Calculated properties

Q: What does HSE06+D3(BJ) give for Sr2MgB2Se6 [C2/m, monoclinic]?
A: The computed smallest direct gap is 1.986 eV.